Computed values

formula  symmetry  case  functional  remark  log₁₀ solubility of O (O/host atomic ratio) at 100 °C  log₁₀ solubility of O (O/host atomic ratio) at 400 °C  log₁₀ solubility of O (O/host atomic ratio) at 800 °C
Nb4N3  I4/mmm  interstitial O, O takes a site of N and pushes that atom out, under 1 bar each of H2O and H2, if no compound forms  r²SCAN  not checked against measurements; the lowest interstitial has a host atom off its site, which may take a high barrier to reach; in the undisturbed crystal it would dissolve less, bind to vacancies more strongly and perhaps move faster; beyond the dilute limit, so only a formal value  2.9  0.8  0.0
Ta5N6  P63/mcm, hexagonal  interstitial oxygen, O2 partial pressure of 1 bar, provided no compound precipitates  PBEsol on rescaled r2SCAN geometries  not checked against measurements; the real crystal is probably full of vacancies, unlike this ideal one  -17.9  -12.2  -9.6
TaB2  P6/mmm, hexagonal  interstitial oxygen, p(H2O) = p(H2) = 1 bar, assuming no compound formation  r²SCAN  not checked against measurements; the real crystal is probably full of vacancies, unlike this ideal one  -54.0  -30.9  -20.1
MoSi2  I4/mmm, tetragonal  interstitial oxygen, p(H2O) = p(H2) = 1 bar, assuming no compound formation  PBEsol on rescaled r2SCAN geometries  not checked against measurements  -47.9  -27.5  -17.9
NbSi2  P6222, hexagonal  interstitial oxygen, p(H2O) = p(H2) = 1 bar, assuming no compound formation  RPBE on rescaled r2SCAN geometries  not checked against measurements  -33.9  -19.8  -13.1